Simulation summary

* 4H-SiC [P63mc], vacancy on C's site, 4H polytype, quasi-cubic (k) C site, charge +2: PBEsol (partly with r2SCAN force constants) + T-matrix (remark: not checked against measurements; the defect's scattering is probably a little low; a weak resonance can come from the cell's size; from a small supercell, whose images affect the defect strongly; a lower structure may have been missed; this charge state may not be the stable one) phonon frequency at the scattering resonance 4.8 THz